Calculated properties

Co4FeGa3 (space group P4/mmm) was studied in MACE-MPA-0 (machine-learned potential), where its bulk modulus B_0 equals 181 GPa.